First-principles data

compound  space group  method  result
CaMg3Cu2  P6/mmm  r2SCAN  ρλ along the worst axis 16.1 ×10⁻¹⁶ Ω m²
TaV  P6_3/mmc  r2SCAN  ρλ along the worst axis 28.9 ×10⁻¹⁶ Ω m²
La3Rh2Ge3  Cmcm  r2SCAN  ρλ along the worst axis 57.4 ×10⁻¹⁶ Ω m²
Au5Sb  Cmmm  r2SCAN  ρλ along the worst axis 15.3 ×10⁻¹⁶ Ω m²
CaHfRuO6  P-31c  r2SCAN  ρλ along the worst axis 73.9 ×10⁻¹⁶ Ω m²; current spin polarization 100 %
Hf3NiAl3Si2  P-62m  r2SCAN  ρλ along the worst axis 35.8 ×10⁻¹⁶ Ω m²
Co3Pt  Pmmn  r2SCAN  ρλ along the worst axis 12.9 ×10⁻¹⁶ Ω m²; current spin polarization 66 %
Ti4MnFe  P4/mmm  r2SCAN  ρλ along the worst axis 34.7 ×10⁻¹⁶ Ω m²; current spin polarization 32 %
Mo3Rh3Pt2  Pmmm  r2SCAN  ρλ along the worst axis 12.1 ×10⁻¹⁶ Ω m²
Ag3ZnIn  P-1  r2SCAN  ρλ along the worst axis 15.5 ×10⁻¹⁶ Ω m²
Ho2Cu2In  P4/mbm  r2SCAN  ρλ along the worst axis 17.9 ×10⁻¹⁶ Ω m²
Zn11Ga17Al  Cm  r2SCAN  ρλ along the worst axis 18.2 ×10⁻¹⁶ Ω m²
PtV4S8  P6_3/mmc  r2SCAN  ρλ along the worst axis 40.4 ×10⁻¹⁶ Ω m²
Li2Au4AlSn  R-3m  r2SCAN  ρλ along the worst axis 11.9 ×10⁻¹⁶ Ω m²
Sc5MgIn2  Amm2  r2SCAN  ρλ along the worst axis 39.7 ×10⁻¹⁶ Ω m²; current spin polarization 6 %
Ir2B3  C2/m  r2SCAN  ρλ along the worst axis 21.7 ×10⁻¹⁶ Ω m²
Nb2MnFe3  P63/mmc  r2SCAN  ρλ along the worst axis 30.1 ×10⁻¹⁶ Ω m²; current spin polarization -12 %
La6RuRhIn2  R-3  r2SCAN  ρλ along the worst axis 36.9 ×10⁻¹⁶ Ω m²
Gd3Ni5Al19  Cmcm  r2SCAN  ρλ along the worst axis 71.1 ×10⁻¹⁶ Ω m²
ScHf2InN  P4/mmm  r2SCAN  ρλ along the worst axis 15.5 ×10⁻¹⁶ Ω m²
Y2MgC  P6_3/mmc  r2SCAN  ρλ along the worst axis 55.2 ×10⁻¹⁶ Ω m²
LaYNiPt  Amm2  r2SCAN  ρλ along the worst axis 19.3 ×10⁻¹⁶ Ω m²
Zr2TiBi  P4/mmm  r2SCAN  ρλ along the worst axis 32.2 ×10⁻¹⁶ Ω m²
Ti4AlC2  Cmcm  r2SCAN  ρλ along the worst axis 32.1 ×10⁻¹⁶ Ω m²
ScMgZn3  Cmcm  r2SCAN  ρλ along the worst axis 32.3 ×10⁻¹⁶ Ω m²
Ti6NbMo2  P-3m1  r2SCAN  ρλ along the worst axis 14.4 ×10⁻¹⁶ Ω m²; current spin polarization 16 %
Mg3NiRh2Zn3  P-62m  r2SCAN  ρλ along the worst axis 18.3 ×10⁻¹⁶ Ω m²
Sc2HfZn6  P6/mmm  r2SCAN  ρλ along the worst axis 17.1 ×10⁻¹⁶ Ω m²; current spin polarization -12 %
Sc4AsS2  Cmcm  r2SCAN  ρλ along the worst axis 33.4 ×10⁻¹⁶ Ω m²
HfCoNiCu  Pmmm  r2SCAN  ρλ along the worst axis 52.4 ×10⁻¹⁶ Ω m²
Y4Mg3Rh2  P2/m  r2SCAN  ρλ along the worst axis 21.3 ×10⁻¹⁶ Ω m²
Cu4ScSe4  I-42m  r2SCAN  ρλ along the worst axis 25.5 ×10⁻¹⁶ Ω m²